Computed values

[HSE06 hybrid DFT] monoclinic Fe2VO5 (iron vanadium oxide) [C2/c]: volume = 12.2 A^3/atom
[r2SCAN+U+rVV10] Li7MgMn6S7Br7 [P3]: spin-spiral stabilization energy relative to the most stable collinear configuration = 2.8 meV per magnetic atom, spin-spiral twist rate q = 353 ° per nm, spin-spiral period = 10 Å, deviation from collinearity of the nearest mutually rotated spins in the spin spiral = 89 deg
[r2SCAN meta-GGA] monoclinic manganese thiochromite (MnCr2S4) [C2/m]: net magnetization = 0.00 μ_B/atom [measured: MnCr2S4 (spinel, Fd-3m): saturation moment per atom = 0.181 μB (4.2 K, at 10 kOe)]
[HSE06 hybrid DFT] monoclinic Au2ScCrS4 (gold scandium chromium sulfide) [C2/c]: computed Eg (direct) = 1.85 eV